{"compound": "Cs2SrPbCl6", "space_group": "P4/mmm", "method": "HSE06@PBE", "calculated bandgap energy [eV]": 3.48}
{"compound": "CaSO4", "space_group": "F-43m", "method": "PBEsol+D3(BJ)", "calculated bandgap energy [eV]": 5.46}
{"compound": "Nb2Ru4CuAl3", "space_group": "Amm2", "system": "-1.6% biaxial strain in the (010) plane", "method": "LDA", "calculated bandgap energy [eV]": 0.00}
{"compound": "GeSiO4", "space_group": "P-3m1", "method": "HSE06@PBE", "calculated bandgap energy [eV]": 5.91}
{"compound": "K4InTaCl12", "space_group": "R-3m", "system": "+3% biaxial strain in the (0001) plane, other dimensions held", "method": "HSE06@PBE", "calculated bandgap energy [eV]": 3.46}
{"compound": "La2Mn2O7", "space_group": "Fd-3m", "method": "HSE03", "remark": "doubtful: the step to a band edge, which was taken from another method's bands, may not hold here", "calculated bandgap energy [eV]": 1.83}
{"compound": "AlPN2", "system": "sheet, biaxially strained in plane by +0.8%", "method": "HSE06", "calculated bandgap energy [eV]": 2.60}
{"compound": "Au2P3", "space_group": "C2/m", "method": "mBJ", "remark": "doubtful: so small a gap may close between the k-points", "calculated bandgap energy [eV]": 0.03}